Relaxed structures from a DFT study of an O vacancy holding one H in amorphous In2O3 (in cells of 150 atoms)

They can include metastable forms and reference structures, such as a clean host or a free molecule. Learned potentials proposed many of the starting structures, and made any amorphous part.

A periodic cell (HIn60O89, charge +1), relaxed in r2SCAN:
150
Lattice="12.5495 0 0 0 12.5495 0 0 0 12.5495" pbc="T T T"
In 5.502 12.19 0.017
O 10.482 7.567 0.165
In 11.44 12.07 0.157
In 8.863 6.203 0.272
O 7.296 4.846 0.429
H 9.896 3.86 0.543
In 5.563 5.851 0.625
In 12.449 8.248 0.557
O 3.844 4.715 0.676
In 3.357 9.025 0.663
O 5.261 10.206 0.683
O 1.902 2.14 0.906
O 1.919 7.402 0.927
In 12.527 3.074 0.959
O 11.314 10.053 1
O 7.534 7.751 1.088
In 9.288 9.254 1.109
O 9.973 0.498 1.217
O 1.067 4.825 1.188
In 1.931 12.419 1.311
O 7.43 2.598 1.833
In 7.998 0.425 1.912
O 1.939 10.24 1.935
O 5.91 12.442 2.117
O 12.533 12.381 2.135
In 2.756 3.71 2.218
O 8.056 10.701 2.209
O 9.281 5.763 2.334
O 4.273 8.777 2.643
O 4.389 2.587 2.726
O 11.358 2.938 2.682
O 12.323 8.025 2.682
In 9.175 3.64 2.768
O 5.86 5.859 2.823
In 5.97 10.213 2.782
In 12.352 10.287 2.89
In 1.446 6.735 2.983
In 10.958 0.771 3.084
O 9.432 8.332 3.149
O 2.645 0.153 3.265
In 7.675 6.949 3.341
In 5.995 3.605 3.451
In 4.655 0.673 3.63
O 9.076 1.476 3.563
O 3.008 5.389 3.571
In 10.806 6.784 3.728
In 4.412 7.066 3.802
O 10.584 11.139 3.842
In 2.787 10.065 3.971
O 1.541 2.97 4.186
O 6.819 8.755 4.151
In 8.713 10.064 4.205
O 4.678 11.103 4.21
O 7.767 4.023 4.264
O 0.201 5.743 4.383
O 10.278 4.793 4.533
O 2.423 7.971 4.486
In 12.076 3.691 4.636
O 6.182 1.736 4.699
O 0.767 10.723 4.734
In 1.596 0.877 4.899
O 11.946 1.085 5.022
O 7.486 11.62 5.035
In 8.084 1.067 5.304
O 4.77 4.022 5.44
In 2.652 4.276 5.476
O 7.591 6.381 5.537
O 11.166 7.753 5.566
In 11.411 11.608 5.681
O 4.882 7.184 5.815
O 3.767 0.81 5.855
In 8.788 4.651 5.973
O 8.812 9.507 6.241
O 3.174 10.077 6.218
In 4.838 11.408 6.298
In 0.239 6.81 6.394
O 9.681 12.546 6.517
In 5.285 2.211 6.569
O 8.859 2.542 6.607
In 7.047 8.176 6.571
O 11.643 3.562 6.691
In 3.151 7.934 6.671
In 5.601 5.394 6.777
O 2.048 5.851 6.765
O 1.328 12.529 6.771
In 1.267 10.459 7.115
In 7.941 11.284 7.146
O 6.237 0.246 7.213
In 10.835 1.69 7.157
O 2.287 3.052 7.152
O 11.618 10.298 7.236
In 10.365 8.455 7.362
O 6.085 9.998 7.383
O 1.259 8.362 7.517
O 6.442 3.628 7.837
In 2.623 1.111 7.937
O 9.008 4.843 8.086
O 6.217 6.817 8.116
O 11.572 6.667 8.175
O 8.557 7.767 8.181
O 4.143 5.179 8.376
O 11.873 0.459 8.52
In 11.181 4.64 8.541
O 4.436 2.032 8.564
In 8.277 2.803 8.674
In 2.163 4.618 8.699
O 3.72 8.462 8.694
O 3.813 11.811 8.85
O 8.686 10.921 9.022
O 10.423 2.667 9.234
In 11.332 11.062 9.246
In 5.676 0.552 9.316
In 7.755 6.003 9.322
In 4.965 10.046 9.312
O 0.976 10.533 9.293
O 0.406 3.841 9.369
O 7.692 0.999 9.467
O 10.601 9.055 9.512
In 5.037 3.772 9.708
In 4.689 6.904 9.766
In 1.762 8.51 9.772
In 12.495 1.864 9.9
In 8.434 9.026 9.875
O 1.964 1.161 10.011
O 2.528 6.526 10.227
O 6.253 8.608 10.161
In 10.97 7.239 10.477
O 10.822 5.214 10.618
O 5.979 5.452 10.57
O 6.011 11.477 10.594
In 2.277 11.619 10.609
O 8.123 3.542 10.682
O 2.998 3.934 10.679
O 8.685 7.05 10.848
In 8.364 12.047 10.812
O 10.465 11.984 10.903
O 0.272 7.943 11.121
O 5.277 2.221 11.237
O 3.057 9.709 11.16
In 10.102 3.418 11.299
In 3.116 2.126 11.654
O 11.746 2.173 11.843
O 8.284 9.974 11.84
In 2.344 5.666 12.115
O 0.849 11.978 12.085
In 6.436 8.841 12.208
O 3.498 0.112 12.3
In 7.024 2.817 12.325
O 4.699 7.503 12.279
O 7.404 0.601 12.377

A periodic cell (HIn60O89, charge +1), relaxed in HSE06:
150
Lattice="12.5495 0 0 0 12.5495 0 0 0 12.5495" pbc="T T T"
In 5.501 12.178 0.023
O 10.465 7.543 0.17
In 11.437 12.008 0.161
In 8.838 6.19 0.292
O 7.248 4.864 0.398
H 9.958 4.093 0.464
In 12.427 8.215 0.561
O 3.837 4.746 0.695
In 5.549 5.872 0.699
In 3.351 9.016 0.694
O 5.266 10.201 0.702
O 1.898 2.155 0.9
O 1.902 7.4 0.944
In 12.523 3.081 0.953
O 11.311 10.018 1.011
O 7.528 7.75 1.09
In 9.276 9.242 1.115
O 9.994 0.464 1.214
O 1.07 4.815 1.175
In 1.92 12.424 1.324
O 7.517 2.603 1.793
In 8.015 0.433 1.886
O 1.962 10.256 1.967
O 12.526 12.341 2.135
O 5.924 12.461 2.113
In 2.759 3.711 2.206
O 8.053 10.7 2.214
O 9.238 5.759 2.361
O 4.408 2.627 2.736
O 11.342 2.935 2.667
O 12.316 8.015 2.677
O 4.273 8.754 2.662
In 9.168 3.64 2.789
In 5.968 10.216 2.78
O 5.857 5.863 2.867
In 12.358 10.271 2.901
In 1.431 6.733 2.989
In 10.965 0.752 3.078
O 9.424 8.335 3.146
O 2.638 0.247 3.252
In 7.67 6.979 3.346
In 5.972 3.63 3.525
In 4.653 0.691 3.604
O 9.084 1.441 3.56
O 2.987 5.381 3.569
In 10.789 6.797 3.745
In 4.381 7.05 3.819
O 10.594 11.11 3.853
In 2.784 10.032 3.984
O 6.824 8.78 4.149
O 1.518 2.978 4.214
In 8.711 10.073 4.201
O 4.65 11.115 4.17
O 7.766 3.956 4.292
O 0.177 5.751 4.371
O 10.265 4.801 4.54
O 2.41 7.954 4.496
In 12.063 3.705 4.621
O 6.163 1.723 4.716
O 0.787 10.703 4.734
In 1.596 0.877 4.915
O 11.963 1.028 4.998
O 7.484 11.624 5.053
In 8.081 1.071 5.292
O 4.762 4.019 5.462
In 2.643 4.265 5.477
O 7.631 6.399 5.501
O 11.201 7.806 5.537
In 11.412 11.594 5.68
O 4.856 7.149 5.817
O 3.78 0.788 5.864
In 8.769 4.643 5.968
O 8.819 9.506 6.233
O 3.2 10.073 6.219
In 4.871 11.403 6.241
In 0.268 6.851 6.362
O 9.684 12.538 6.512
In 5.272 2.19 6.586
O 8.834 2.525 6.619
In 7.075 8.162 6.561
O 11.625 3.509 6.654
In 3.176 7.946 6.7
In 5.556 5.381 6.819
O 2.035 5.83 6.756
O 1.353 12.523 6.786
In 1.288 10.457 7.116
In 7.948 11.276 7.137
O 6.221 0.217 7.227
In 10.803 1.673 7.179
O 2.351 3.028 7.154
O 11.64 10.307 7.241
In 10.374 8.45 7.344
O 6.084 9.982 7.34
O 1.294 8.367 7.521
O 6.417 3.615 7.835
In 2.645 1.086 7.956
O 8.983 4.844 8.064
O 11.562 6.662 8.073
O 6.22 6.829 8.084
O 8.563 7.78 8.178
O 4.126 5.19 8.405
O 11.853 0.463 8.546
In 11.19 4.647 8.463
O 4.449 2.01 8.592
In 8.266 2.813 8.682
In 2.17 4.583 8.678
O 3.732 8.475 8.727
O 3.805 11.796 8.909
O 8.591 10.906 9.034
O 10.419 2.693 9.197
In 5.687 0.533 9.318
O 0.407 3.826 9.289
In 7.758 6.027 9.294
In 5.015 10.052 9.257
O 0.997 10.528 9.301
In 11.389 11.048 9.257
O 7.686 1.01 9.476
O 10.593 9.057 9.487
In 5.027 3.77 9.723
In 4.698 6.911 9.781
In 1.78 8.518 9.82
In 12.497 1.883 9.887
In 8.435 9.02 9.881
O 1.955 1.158 10.014
O 6.247 8.61 10.168
O 2.559 6.557 10.28
O 10.874 5.25 10.497
O 6.004 5.452 10.496
In 10.948 7.26 10.485
O 5.997 11.472 10.6
In 2.284 11.614 10.636
O 8.155 3.52 10.696
O 2.985 3.926 10.681
O 8.691 7.033 10.842
In 8.366 12.047 10.805
O 10.462 11.912 10.907
O 0.244 7.961 11.121
O 2.983 9.703 11.24
O 5.274 2.261 11.267
In 10.134 3.512 11.252
In 3.111 2.118 11.647
O 11.744 2.264 11.808
O 8.281 9.949 11.846
In 2.349 5.668 12.13
O 0.845 12.012 12.094
In 6.432 8.845 12.213
O 3.502 0.122 12.318
In 7.038 2.825 12.319
O 4.721 7.507 12.32
O 7.397 0.581 12.365

A periodic cell (HIn60O89, net moment 1 μB), relaxed in r2SCAN:
150
Lattice="12.5495 0 0 0 12.5495 0 0 0 12.5495" pbc="T T T"
In 5.478 12.262 0.012
O 10.491 7.562 0.081
In 8.913 6.175 0.213
In 11.411 12.104 0.168
O 7.396 4.781 0.275
H 10.573 3.985 0.522
In 5.582 5.781 0.507
In 12.431 8.246 0.518
O 3.82 4.678 0.707
In 3.348 9.086 0.711
O 5.247 10.265 0.69
O 1.79 2.173 0.946
In 12.395 3.208 0.914
O 1.891 7.454 0.895
O 7.581 7.704 1.049
O 11.293 10.041 0.981
In 9.273 9.225 1.072
O 9.976 0.556 1.231
O 1.057 4.886 1.221
In 1.879 12.464 1.371
O 7.491 2.592 1.754
In 7.995 0.424 1.926
O 1.916 10.264 1.955
O 5.905 12.462 2.122
In 2.694 3.713 2.243
O 8.057 10.686 2.166
O 12.498 12.344 2.176
O 9.37 5.702 2.258
O 4.335 2.55 2.676
O 5.824 5.858 2.718
O 12.295 8 2.661
O 4.231 8.861 2.717
O 11.36 2.905 2.757
In 9.2 3.608 2.764
In 5.96 10.255 2.799
In 12.344 10.252 2.877
In 1.414 6.724 2.96
In 10.946 0.763 3.119
O 9.425 8.258 3.119
O 2.612 0.136 3.328
In 5.983 3.571 3.301
In 7.67 6.858 3.292
In 4.64 0.673 3.641
O 9.056 1.458 3.591
O 2.968 5.408 3.564
In 10.791 6.745 3.756
In 4.414 7.068 3.753
O 10.548 11.072 3.792
In 2.789 10.087 3.988
O 7.707 4.212 4.068
O 6.806 8.718 4.066
In 8.687 9.979 4.147
O 1.506 2.954 4.24
O 4.69 11.143 4.261
O 0.195 5.733 4.418
O 2.392 7.964 4.479
O 6.232 1.756 4.585
O 10.229 4.785 4.593
In 12.035 3.704 4.673
O 0.726 10.704 4.763
In 1.559 0.874 4.953
O 7.505 11.548 4.969
O 11.917 0.97 5.081
In 8.062 0.981 5.33
O 4.679 4.05 5.334
In 2.603 4.28 5.495
O 7.569 6.418 5.483
O 11.191 7.749 5.58
In 11.326 11.471 5.646
O 4.874 7.199 5.797
O 3.838 0.862 5.864
In 8.597 4.579 5.926
O 8.836 9.45 6.197
O 3.149 10.09 6.194
In 5.339 2.289 6.445
In 0.252 6.799 6.423
In 4.82 11.439 6.37
O 9.025 2.458 6.498
In 3.126 7.965 6.614
In 7.037 8.143 6.561
O 9.679 12.444 6.553
O 11.799 3.471 6.733
In 5.545 5.389 6.719
O 1.429 0.021 6.838
O 2.077 5.855 6.818
O 6.429 0.313 7.122
In 10.914 1.598 7.114
O 6.769 3.702 7.121
In 1.26 10.498 7.102
In 7.955 11.191 7.096
O 2.344 3.06 7.219
O 11.623 10.269 7.268
In 10.357 8.412 7.37
O 6.089 9.97 7.362
O 1.247 8.383 7.512
In 2.802 1.148 7.949
O 9.112 4.838 7.961
O 11.594 6.635 8.221
O 6.249 6.715 8.151
O 8.537 7.739 8.154
O 4.251 5.058 8.428
O 4.687 2.159 8.542
In 8.285 2.791 8.489
In 11.175 4.58 8.515
O 4.021 11.862 8.535
O 11.894 0.432 8.567
O 3.71 8.489 8.64
In 2.216 4.602 8.755
O 8.559 10.888 9.033
In 5.816 0.563 9.209
O 10.369 2.633 9.223
In 7.83 5.882 9.287
In 4.934 10.072 9.341
O 1.003 10.548 9.299
In 11.351 11.022 9.269
O 0.405 3.869 9.429
O 10.557 9.029 9.502
O 7.769 1.117 9.617
In 4.677 6.925 9.662
In 1.757 8.502 9.735
In 0.042 1.861 9.874
In 5.112 3.8 9.95
In 8.37 8.976 9.865
O 2.082 1.121 10.012
O 7.341 3.854 10.037
O 2.517 6.515 10.19
O 6.179 8.617 10.188
In 10.96 7.176 10.427
O 10.576 5.137 10.59
O 5.94 11.542 10.576
O 2.977 3.9 10.723
In 2.22 11.626 10.69
O 8.627 7.038 10.803
In 8.359 11.99 10.827
O 5.593 5.614 10.905
O 10.448 11.886 10.919
O 0.254 7.935 11.068
O 3.102 9.754 11.096
In 10.072 3.223 11.289
O 5.273 2.177 11.428
In 3.124 2.147 11.78
O 11.816 2.054 11.803
O 8.235 9.939 11.825
In 2.408 5.712 12.129
O 0.817 11.933 12.144
In 7.229 2.752 12.156
In 6.386 8.822 12.254
O 3.439 0.108 12.376
O 7.436 0.536 12.383
O 4.656 7.583 12.523

A periodic cell (HIn60O89, net moment 1 μB), relaxed in HSE06:
150
Lattice="12.5495 0 0 0 12.5495 0 0 0 12.5495" pbc="T T T"
In 5.474 12.241 0.019
O 10.47 7.538 0.068
O 4.69 7.6 0.061
In 8.87 6.194 0.22
In 11.411 12.001 0.169
O 7.361 4.806 0.255
H 10.604 4.056 0.479
In 5.555 5.767 0.543
In 12.41 8.182 0.523
O 5.244 10.267 0.731
O 3.791 4.704 0.751
In 3.336 9.068 0.76
O 1.79 2.183 0.949
In 12.389 3.216 0.904
O 1.872 7.434 0.914
O 11.306 9.987 0.992
O 7.585 7.734 1.057
In 9.267 9.225 1.073
O 10.016 0.471 1.211
O 1.05 4.876 1.236
In 1.865 12.477 1.399
O 7.725 2.543 1.586
In 8.027 0.421 1.865
O 1.935 10.275 1.999
O 5.928 12.492 2.117
In 2.676 3.705 2.248
O 8.062 10.684 2.167
O 12.498 12.295 2.194
O 9.316 5.716 2.265
O 4.359 2.621 2.712
O 11.346 2.892 2.736
In 9.181 3.604 2.703
O 12.292 7.97 2.663
O 5.816 5.878 2.781
O 4.233 8.857 2.764
In 5.964 10.281 2.815
In 12.361 10.223 2.893
In 1.401 6.696 2.973
In 10.954 0.743 3.103
O 9.432 8.272 3.119
O 2.616 0.247 3.316
In 7.666 6.923 3.266
In 5.848 3.717 3.525
In 4.652 0.712 3.61
O 9.065 1.4 3.569
O 2.958 5.389 3.585
In 10.775 6.754 3.772
In 4.378 7.065 3.786
O 10.579 11.037 3.814
In 2.795 10.049 4.006
O 7.711 4.085 4.062
O 6.824 8.756 4.073
In 8.705 10.002 4.14
O 4.665 11.181 4.234
O 1.482 2.965 4.272
O 0.183 5.732 4.434
O 2.387 7.931 4.501
O 6.204 1.77 4.612
In 12.008 3.712 4.647
O 10.217 4.798 4.567
O 0.755 10.672 4.769
In 1.558 0.885 4.961
O 7.518 11.556 4.97
O 11.928 0.938 5.066
In 8.053 0.993 5.294
O 4.652 4.064 5.387
O 7.591 6.417 5.428
In 2.567 4.271 5.522
O 11.212 7.768 5.574
In 11.35 11.476 5.652
O 4.867 7.167 5.821
O 3.845 0.874 5.873
In 8.585 4.562 5.881
O 8.853 9.458 6.187
O 3.178 10.062 6.183
In 4.829 11.457 6.33
In 0.273 6.833 6.417
In 5.342 2.266 6.48
O 8.994 2.436 6.498
In 7.07 8.127 6.521
O 9.698 12.428 6.565
O 11.771 3.44 6.69
In 3.149 7.964 6.652
O 1.455 0.007 6.832
In 5.516 5.384 6.79
O 2.065 5.844 6.834
O 6.448 0.309 7.114
In 10.884 1.593 7.13
O 6.755 3.711 7.095
In 1.298 10.489 7.09
In 7.969 11.193 7.068
O 2.385 3.049 7.247
O 6.095 9.941 7.276
O 11.667 10.28 7.269
In 10.366 8.424 7.354
O 1.284 8.386 7.532
In 2.831 1.12 7.948
O 9.116 4.841 7.895
O 8.543 7.756 8.133
O 11.586 6.648 8.177
O 6.261 6.717 8.171
In 11.179 4.586 8.447
O 4.078 11.836 8.435
In 8.269 2.812 8.479
O 4.24 5.067 8.469
O 11.899 0.454 8.582
O 4.713 2.14 8.57
O 3.729 8.502 8.689
In 2.218 4.594 8.768
O 8.307 10.879 9.057
In 5.847 0.533 9.19
O 10.345 2.655 9.173
In 7.893 5.897 9.228
In 5.046 10.068 9.216
O 1.055 10.555 9.304
In 11.462 11.016 9.271
O 0.398 3.858 9.357
O 10.531 9.066 9.468
O 7.762 1.154 9.644
In 4.691 6.931 9.695
In 1.776 8.505 9.792
In 0.094 1.869 9.859
In 8.358 8.971 9.868
O 2.114 1.075 10.008
In 5.095 3.797 9.98
O 7.312 3.915 9.988
O 2.508 6.519 10.224
O 6.166 8.615 10.211
In 10.943 7.201 10.402
O 10.583 5.169 10.481
O 5.809 11.542 10.571
O 2.928 3.872 10.743
O 8.624 7.034 10.781
In 2.23 11.601 10.759
In 8.391 11.996 10.816
O 10.467 11.815 10.894
O 5.453 5.588 10.972
O 0.21 7.965 11.059
In 10.117 3.285 11.232
O 2.966 9.712 11.232
O 5.272 2.228 11.469
O 11.842 2.148 11.746
In 3.128 2.128 11.789
O 8.233 9.928 11.825
In 7.258 2.763 12.104
In 2.411 5.692 12.14
O 0.808 12.005 12.156
O 7.418 0.479 12.339
In 6.373 8.846 12.271
O 3.438 0.112 12.41

A periodic cell (HIn60O89, charge -1), relaxed in r2SCAN:
150
Lattice="12.5495 0 0 0 12.5495 0 0 0 12.5495" pbc="T T T"
In 5.461 12.238 0.028
O 4.626 7.55 0.129
O 10.497 7.545 0.051
O 7.364 4.806 0.163
In 8.934 6.139 0.164
In 11.405 12.114 0.165
H 10.88 4.305 0.445
In 12.452 8.206 0.497
In 5.621 5.749 0.622
In 3.319 9.097 0.745
O 5.232 10.239 0.691
O 3.82 4.629 0.789
O 1.91 7.403 0.821
O 1.761 2.203 0.93
In 12.37 3.316 0.923
O 11.294 10.017 0.971
O 7.579 7.676 1.051
In 9.271 9.208 1.053
O 9.943 0.498 1.246
In 1.853 12.5 1.366
O 0.993 4.855 1.684
O 7.454 2.604 1.754
In 7.963 0.416 1.942
O 1.904 10.264 1.952
O 5.88 12.436 2.142
O 9.334 5.685 2.229
O 8.039 10.656 2.168
O 12.482 12.329 2.171
In 2.658 3.695 2.315
O 12.315 7.967 2.642
O 4.304 2.518 2.699
In 9.185 3.592 2.747
O 11.307 2.874 2.761
O 5.831 5.851 2.778
O 4.229 8.879 2.751
In 5.954 10.25 2.817
In 1.4 6.619 2.932
In 12.337 10.231 2.865
In 10.929 0.753 3.112
O 9.433 8.247 3.108
O 2.587 0.117 3.332
In 5.971 3.524 3.307
In 7.685 6.849 3.286
O 9.027 1.431 3.588
O 3.012 5.408 3.646
In 4.616 0.651 3.659
In 10.808 6.747 3.75
In 4.39 7.072 3.766
O 10.546 11.056 3.789
In 2.771 10.085 3.991
O 7.699 4.183 4.057
O 6.819 8.712 4.093
In 8.694 9.978 4.137
O 1.505 2.936 4.29
O 4.684 11.136 4.285
O 0.199 5.736 4.5
O 2.368 7.96 4.467
O 6.221 1.725 4.589
O 10.23 4.798 4.552
In 12.033 3.704 4.651
O 0.71 10.7 4.759
In 1.538 0.868 4.959
O 7.509 11.549 4.965
O 11.9 0.954 5.077
In 8.059 0.981 5.345
O 4.673 4.019 5.34
In 2.6 4.29 5.53
O 7.567 6.402 5.475
O 11.185 7.78 5.569
In 11.308 11.478 5.644
O 4.878 7.207 5.805
O 3.818 0.855 5.872
In 8.611 4.55 5.881
O 8.84 9.467 6.187
O 3.132 10.095 6.187
In 5.33 2.274 6.446
In 0.238 6.806 6.423
In 4.797 11.44 6.394
O 9.03 2.446 6.499
In 7.026 8.162 6.504
In 3.102 7.963 6.59
O 9.675 12.438 6.582
O 11.797 3.466 6.711
In 5.59 5.377 6.673
O 1.412 0.034 6.847
O 2.077 5.879 6.841
O 6.794 3.679 7.043
O 6.415 0.308 7.139
In 1.252 10.512 7.088
In 7.938 11.191 7.092
In 10.907 1.603 7.158
O 2.321 3.079 7.25
O 11.622 10.295 7.278
In 10.368 8.446 7.362
O 6.081 9.967 7.358
O 1.228 8.405 7.498
O 9.158 4.849 7.873
In 2.778 1.167 7.967
O 6.303 6.708 8.109
O 8.543 7.792 8.135
O 11.584 6.648 8.218
O 4.271 5.059 8.375
O 4.671 2.164 8.528
In 8.259 2.846 8.492
In 11.18 4.572 8.503
O 3.999 11.871 8.545
O 11.915 0.448 8.611
O 3.718 8.521 8.594
In 2.204 4.638 8.759
O 8.468 10.918 9.052
In 5.798 0.584 9.23
O 10.354 2.638 9.174
In 7.975 5.941 9.195
O 1.023 10.574 9.29
In 11.392 11.033 9.292
O 0.389 3.893 9.442
In 4.912 10.084 9.363
In 4.732 6.923 9.514
O 10.538 9.058 9.495
O 7.729 1.195 9.664
In 1.759 8.532 9.702
In 0.046 1.889 9.926
In 5.089 3.814 9.94
O 7.206 4.056 9.873
In 8.352 9.007 9.872
O 2.089 1.141 10.034
O 2.497 6.552 10.046
O 6.128 8.591 10.204
In 10.97 7.186 10.405
O 10.412 5.167 10.513
O 5.911 11.55 10.578
O 2.95 3.898 10.704
In 2.235 11.65 10.695
O 8.552 7.096 10.809
In 8.344 12.015 10.841
O 10.428 11.867 10.923
O 0.232 8.021 11.024
O 5.088 5.618 11.059
O 3.119 9.764 11.084
In 9.989 3.163 11.304
O 5.306 2.199 11.416
O 11.794 2.045 11.835
In 3.157 2.196 11.829
O 8.2 9.936 11.836
In 2.892 5.858 11.963
In 7.35 2.723 12.111
O 0.812 11.917 12.139
In 6.366 8.778 12.269
O 3.435 0.131 12.396
O 7.406 0.475 12.416

A periodic cell (HIn60O89, charge -1), relaxed in HSE06:
150
Lattice="12.5495 0 0 0 12.5495 0 0 0 12.5495" pbc="T T T"
In 5.449 12.224 0.032
O 7.33 4.832 0.142
O 10.475 7.529 0.057
O 4.629 7.562 0.144
In 8.899 6.152 0.175
In 11.374 12.015 0.185
H 10.813 4.311 0.518
In 12.43 8.149 0.504
In 5.598 5.757 0.634
O 5.221 10.24 0.718
O 3.783 4.687 0.809
O 1.883 7.377 0.84
In 3.292 9.076 0.779
O 1.758 2.231 0.92
In 12.338 3.335 0.934
O 7.571 7.701 1.027
O 11.295 9.972 0.985
In 9.255 9.198 1.055
O 9.953 0.462 1.235
In 1.821 12.538 1.387
O 7.489 2.609 1.744
O 0.947 4.827 1.762
In 7.969 0.412 1.918
O 1.913 10.276 1.994
O 5.888 12.45 2.135
O 9.267 5.692 2.236
O 8.035 10.648 2.167
O 12.461 12.291 2.177
In 2.649 3.702 2.313
O 4.315 2.562 2.694
In 9.191 3.601 2.734
O 12.309 7.949 2.651
O 11.285 2.86 2.78
O 5.841 5.852 2.787
O 4.23 8.847 2.771
In 5.947 10.252 2.82
In 12.352 10.212 2.879
In 1.382 6.6 2.958
In 10.927 0.738 3.114
O 9.43 8.248 3.111
O 2.564 0.227 3.32
In 5.988 3.52 3.315
In 7.679 6.876 3.275
In 4.6 0.675 3.625
O 9.021 1.379 3.571
O 2.998 5.398 3.655
In 10.801 6.778 3.792
In 4.373 7.039 3.777
O 10.568 11.025 3.808
In 2.768 10.03 4.005
O 7.72 4.099 4.08
O 6.833 8.731 4.089
In 8.702 9.99 4.127
O 4.646 11.154 4.239
O 1.485 2.955 4.33
O 10.23 4.834 4.541
O 0.19 5.755 4.54
O 2.368 7.931 4.488
O 6.202 1.717 4.58
In 12.025 3.733 4.646
O 0.73 10.664 4.767
In 1.538 0.894 4.981
O 7.526 11.549 4.963
O 11.911 0.912 5.072
In 8.046 0.985 5.327
O 4.667 4.027 5.358
O 7.588 6.404 5.441
In 2.602 4.285 5.545
O 11.213 7.806 5.591
In 11.327 11.469 5.65
O 4.869 7.182 5.804
O 3.834 0.866 5.854
In 8.617 4.546 5.871
O 8.86 9.473 6.176
O 3.158 10.072 6.177
In 4.81 11.459 6.333
In 5.33 2.279 6.437
In 0.261 6.83 6.445
O 9.008 2.428 6.497
In 7.057 8.152 6.47
In 3.126 7.962 6.616
O 9.694 12.422 6.597
O 11.761 3.442 6.685
In 5.577 5.37 6.696
O 1.452 0.022 6.85
O 2.08 5.867 6.853
O 6.791 3.687 7.024
O 6.447 0.309 7.097
In 1.289 10.506 7.083
In 7.961 11.189 7.069
In 10.882 1.599 7.177
O 2.375 3.061 7.26
O 6.092 9.953 7.268
O 11.662 10.307 7.287
In 10.375 8.459 7.365
O 1.268 8.408 7.524
O 9.164 4.863 7.848
In 2.82 1.144 7.969
O 6.297 6.73 8.091
O 8.542 7.815 8.122
O 11.575 6.651 8.204
O 4.285 5.065 8.401
O 4.079 11.849 8.429
O 4.71 2.147 8.538
In 8.243 2.86 8.481
In 11.187 4.565 8.481
O 11.919 0.473 8.636
O 3.74 8.547 8.638
In 2.228 4.622 8.756
O 10.319 2.651 9.14
In 7.975 5.958 9.145
O 8.245 10.903 9.076
In 5.835 0.547 9.173
In 5.05 10.085 9.219
O 1.064 10.585 9.301
In 11.474 11.038 9.298
O 0.41 3.862 9.362
In 4.741 6.929 9.521
O 10.53 9.089 9.476
O 7.729 1.193 9.647
O 7.195 4.098 9.823
In 1.77 8.541 9.755
In 0.1 1.893 9.932
In 8.369 9 9.886
O 2.127 1.094 10.032
In 5.099 3.813 9.961
O 2.494 6.559 10.047
O 6.14 8.591 10.209
In 10.956 7.182 10.389
O 10.505 5.149 10.493
O 5.791 11.563 10.573
O 2.948 3.883 10.704
O 8.616 7.067 10.763
In 2.228 11.627 10.775
In 8.36 12.028 10.831
O 10.432 11.818 10.908
O 0.197 8.02 11.025
O 5.058 5.63 11.066
O 2.965 9.725 11.229
In 9.984 3.192 11.259
O 5.311 2.27 11.475
In 3.167 2.192 11.835
O 11.804 2.171 11.788
O 8.197 9.93 11.834
In 2.907 5.871 11.943
In 7.366 2.736 12.128
O 0.776 12.014 12.149
In 6.339 8.807 12.269
O 3.425 0.141 12.431
O 7.393 0.452 12.396
